{"compound": "amorphous In2O3", "system": "In atom (bonded to 5 O; to 6 O without the defect; 2.74 Å from the defect) at interstitial H (charge +1; as a hydroxyl; nearest metals In at 2.5 Å, In at 2.6 Å, In at 2.7 Å, In at 2.7 Å and In at 2.7 Å)", "method": "DFT-r2SCAN", "remark": "such values missed their lab check, which had only other elements; a learned potential made the glass", "¹¹⁵In quadrupolar coupling constant C_Q [MHz]": 371, "EFG asymmetry parameter η": 0.35}
{"compound": "the reaction HI* + Cl* → HCl* + I* on Cu(111)", "method": "rev-vdW-DF2", "remark": "this method missed its lab check; no saddle, as the path falls straight to the products; the top lies below the separated reactants or products", "peak energy of the proposed reaction pathway with respect to the separately adsorbed reactants [eV]": -0.11}
{"compound": "amorphous-phase InGaZnO4", "system": "O atom (of a hydroxyl; neighbours Ga at 1.92 Å (which has 4 O), Zn at 2.16 Å (5 O); H at 0.975 Å; 0.97 Å from the defect) at interstitial H (charge +1; as a hydroxyl; nearest metals Ga at 2.3 Å, Zn at 2.4 Å, Zn at 2.6 Å, In at 2.8 Å and In at 2.8 Å)", "method": "HSE06 ΔSCF on r²SCAN geometries", "remark": "a learned potential made the glass; includes a lasting rearrangement of the glass; without the cell's charged background, about 0.2 eV higher per unit of positive charge", "O 1s XPS binding energy shift vs. the mean over O atoms in the defect-free film [eV]": 1.11}
{"compound": "GaSb", "system": "point defect Mg_i, optimal growth conditions for doping, Mg at -0.54 eV on a chemical-potential scale where the pure element is 0", "method": "r²SCAN+rVV10 with HSE06 band edges + a hydrogenic model with r²SCAN's band mass", "remark": "an unsure finite-size correction; a lower state may be missing; not checked against measurements", "E_f(q = +1, EF = E_VBM) [eV]": 1.62, "E_f(q = 0, EF = E_VBM) [eV]": 2.50}
{"compound": "reaction Ru(C2H5)Cp(CO)2* → Ru(C2H5)(CO)2* + (Cp)* on Ru(10-15)", "method": "r²SCAN+rVV10//rev-vdW-DF2", "remark": "this method puts whole depositions too far uphill", "energy of reaction with all species adsorbed separately [eV]": -2.11}
{"compound": "rutile-phase TiO2 containing 1 Ga in place of Ti and 1 Cl in place of O per 8 formula units", "system": "most stable ordering identified (Cm), optimized at zero stress", "method": "r²SCAN+rVV10", "remark": "not checked against measurements", "proportion of the valence band edge derived from oxygen states": 0.92, "proportion of the valence band edge derived from chlorine states": 0.07, "titanium character of the conduction-band-edge states": 0.90, "oxygen character of the conduction-band-edge states": 0.08}
{"compound": "splitting of Si(SiH3)(SnH3)(OH)-SiH3 (a cluster standing in for SiGeSn) at its Si-Si bond by HF in water", "system": "3 additional explicit water molecules, 1 M etchant, associative mechanism", "method": "ωB97M-V/SMD//B3LYP-D4", "remark": "this method missed its lab check; the change with temperature is unreliable; a structure keeps a stray imaginary mode", "Δ‡G at 80 °C (greatest increase from the reactants or any preceding local minimum) [kJ mol⁻¹]": 104.1, "log10 of the per-bond transition state theory rate in s⁻¹ at 80 °C in 1 M etchant": -2.5}
{"compound": "EI fragmentation Si(CF3)Cl3 + e⁻ → [CF3]⁺ + SiCl3 + 2e⁻ (gas phase)", "method": "ωB97M-V//ωB97X-D3(BJ)", "remark": "not checked against measurements", "0 K thermochemical threshold energy [eV]": 12.63}
{"compound": "missing O atom near the interface of amorphous Al2O3 with amorphous InGaZnO4", "system": "1.4 Å into the amorphous Al2O3 from interface 2, total charge +1, reaction: H in the O vacancy → the vacancy + H on a nearby anion", "method": "HISS", "remark": "one path at one site in one model; may include a change elsewhere in the stack; more than one step, with one saddle converged; the products have a lower arrangement; not checked against measurements", "reverse activation energy [eV]": 1.19}
{"compound": "a free-standing (001) film of 6 cation layers cut from polar orthorhombic (Pca21) ZrO2", "system": "polar axis c, with 1 × (O replaced by 2 F) on each face per 27 Å² cell, faces named by its polarization as cut", "method": "r²SCAN+rVV10", "remark": "not checked against measurements; the film left that phase as it relaxed, and what it became depends on the search; the k-mesh can miss a band edge", "ionization energy I at the face with positive polarization charge [eV]": 8.13, "VBM depth below the vacuum level of the negative polar face [eV]": 8.13, "Eea (positively polarised face) [eV]": 3.91, "electron affinity (EA) on the face with negative polarisation charge [eV]": 3.91, "calculated band gap (counting any surface states) [eV]": 4.2}
{"compound": "Sm-doped polar orthorhombic Hf0.5Zr0.5O2 (Pca2₁) with Sm on 6.25% of cation sites and charge-compensating vacancies on 1.56% of O sites", "system": "zero stress, single Hf15Zr15Sm2O63 SQS, single domain, axis 1 ∥ long axis, axis 3 ∥ P (fluorite reference)", "method": "DFT-r2SCAN", "remark": "not checked against measurements", "33 component of the piezoelectric strain tensor d [pm/V]": -2.0, "31 component of the piezoelectric strain tensor d [pm/V]": -3.2, "32 component of the piezoelectric strain tensor d [pm/V]": -2.6, "15 component of the piezoelectric strain tensor d [pm/V]": -3.7, "24 component of the piezoelectric strain tensor d [pm/V]": 7.5, "film piezoelectric modulus d33,f under substrate clamping, along c [pm/V]": -3.80}
{"compound": "a-InGaZnO (In:Ga:Zn = 2:1:3)", "system": "H atom (neighbours Zn at 1.70 Å (which has 3 O), In at 2.02 Å (4 O), In at 2.32 Å (5 O); nearest O at 2.72 and 2.92 Å) at an O vacancy holding one H (charge 0; as H on metal; the missing O was bonded to 2 In and 1 Zn; nearest metals Zn at 1.8 Å, In at 2.1 Å, In at 2.3 Å, In at 3.4 Å and Zn at 3.4 Å)", "method": "HSE06 on r²SCAN geometries", "remark": "not checked against measurements; a learned potential made the glass; it may ionize in a larger cell; this form is never the stable one in HSE06", "¹H Fermi contact hyperfine coupling [MHz]": 91, "¹H hyperfine interaction along the principal axis of weakest coupling [MHz]": 87.0, "intermediate-magnitude principal value of the ¹H hyperfine tensor [MHz]": 88.0, "¹H hyperfine interaction along the principal axis of strongest coupling [MHz]": 98.0}
{"compound": "otherwise H-terminated Si(001)-(2×1) with rebonded SB steps", "system": "reaction AsH2* + H* → AsH* + H2(g) (elimination from an adsorbed fragment; the group's H leaves with the other site's H) at two neighbouring rebonded atoms at a step's foot (Si-AsH2 and Si-H), lateral cell area of 4.73 nm²", "method": "transition-state theory on rev-vdW-DF2//r²SCAN+rVV10", "remark": "not checked against measurements; a spin crossing wasn't calculated", "log₁₀ of the first-order rate constant for barrier crossing at 400 °C, in s⁻¹": -0.2, "log₁₀ of the first-order rate constant for barrier crossing at 600 °C, in s⁻¹": 3.1, "log₁₀ of the first-order rate constant for barrier crossing at 800 °C, in s⁻¹": 5.3, "log₁₀ of the first-order rate constant for barrier crossing at 1000 °C, in s⁻¹": 6.8}
{"compound": "an extra Na atom in amorphous ZrSiO4", "system": "charge +1, mean over cells' lowest sites", "method": "DFT-r2SCAN", "remark": "this method missed its lab check; a learned potential made the glass", "nearest-neighbor distance of Na [Å]": 2.25}
{"compound": "gas-phase dissociative electron attachment e⁻ + InH3(NHMe2) → InH3⁻ + HNMe2", "method": "B2GP-PLYP-D3(BJ)//ωB97X-D3(BJ)", "remark": "not checked against measurements", "0 K thermochemical threshold energy [eV]": 0.47}
{"compound": "reaction SiCl3CH3* → CH3* + SiCl3* on Ni-terminated δ-Ni2Si(100) (axes b < a < c)", "method": "r²SCAN+rVV10//rev-vdW-DF2", "remark": "the same calculation in rev-vdW-DF2 missed its lab check", "forward activation barrier from the adsorbed reactant [eV]": 0.86, "saddle-point energy with respect to the gaseous reactant [eV]": -0.39}
{"compound": "gas-phase ion-pair formation e⁻ + GaEt3 → GaEt2⁺ + C2H5⁻ + e⁻", "method": "B2GP-PLYP-D3(BJ)//ωB97X-D3(BJ)", "remark": "not checked against measurements", "0 K thermochemical threshold energy [eV]": 9.02}
{"compound": "anatase cell of 8 TiO2 units with 2 Y and 1 W occupying Ti positions", "system": "lowest-energy configuration found, relaxed to zero stress, space group P1, parent anatase axes with a ≤ b, single domain at 0 K and constant strain", "method": "DFT-PBEsol", "remark": "the same calculation in r2SCAN+rVV10 missed its lab check; the anatase cell is partly reconstructed; functionals disagree over twofold along one direction; the cell is polar, so this may be a frozen ferroelectric's response", "smallest eigenvalue of the static dielectric tensor": 16.7, "second-largest eigenvalue of the total (electronic + ionic) dielectric tensor": 33.5, "highest principal value of the static permittivity tensor": 41.0}
{"compound": "gas-phase proton-transfer reaction NbBr5 + HCl → NbBr4Cl + HBr", "method": "transition-state theory with Eckart tunneling on r²SCAN-D4//ωB97X-D3(BJ)", "remark": "the same calculation in ωB97M-V missed its lab check on rates", "log₁₀ of the second-order rate constant (cm³ molecule⁻¹ s⁻¹) in the infinite-pressure limit at 100 °C": -14.8, "log₁₀ of the second-order rate constant (cm³ molecule⁻¹ s⁻¹) in the infinite-pressure limit at 200 °C": -14.5, "log₁₀ of the second-order rate constant (cm³ molecule⁻¹ s⁻¹) in the infinite-pressure limit at 300 °C": -14.2, "log₁₀ of the second-order rate constant (cm³ molecule⁻¹ s⁻¹) in the infinite-pressure limit at 400 °C": -14.0}
{"compound": "the reaction SiH2Cl* → SiHCl* + H* on Ru/Si-terminated CsCl-type RuSi(110)", "method": "r²SCAN+rVV10//rev-vdW-DF2", "remark": "the same calculation in rev-vdW-DF2 missed its lab check", "forward activation barrier from the adsorbed reactant [eV]": 0.63}
{"compound": "amorphous-phase Ga2O3", "system": "O atom (bonded to 3 Ga; 3.30 Å from the defect) at interstitial H (charge -1; as H on metal; nearest metals Ga at 1.5 Å, Ga at 2.9 Å, Ga at 2.9 Å, Ga at 3.0 Å and Ga at 3.0 Å)", "method": "DFT-r2SCAN", "remark": "such values missed their lab check; a learned potential made the glass; usually not the lowest form at this charge; includes a lasting rearrangement of the glass", "¹⁷O C_Q [MHz]": 5.05, "EFG asymmetry parameter η": 0.52}
{"compound": "4-atom Ta cluster on the bare MgO(100) surface", "system": "adsorption only, no surface reaction", "method": "r²SCAN+rVV10", "remark": "this method missed its lab check", "energy of the heaped or upright form less the flat-lying form [eV]": 0.76}
{"compound": "dissociative electron capture by gaseous ReO3Cl to give ReO2Cl⁻ and atomic oxygen", "method": "PBE0-D3(BJ)//ωB97X-D3(BJ)", "remark": "not checked against measurements", "0 K thermochemical threshold energy [eV]": 3.48}
{"compound": "zinc-blende CSi", "system": "point defect F_C, most stable geometry for each charge state", "method": "DFT-HSE06", "remark": "not checked against measurements", "variation in defect formation energy with Fermi level at the top of the valence band, charge state +1, isotropic volume change of -1.5% [meV]": 92, "variation in defect formation energy with Fermi level at the top of the valence band, charge state +1, isotropic volume change of +1.5% [meV]": -94, "change in defect formation energy at -2% biaxial strain in the (001) plane, most favorable orientation, charge state +1, Fermi level at the VBM [meV]": -176, "change in defect formation energy at +2% biaxial strain in the (001) plane, most favorable orientation, charge state +1, Fermi level at the VBM [meV]": -196, "ΔE_form (-1% strain, uniaxial stress ∥ [110], q = +1, EF at VBM, most stable orientation) [meV]": -45, "ΔE_form (+1% strain, uniaxial stress ∥ [110], q = +1, EF at VBM, most stable orientation) [meV]": -55}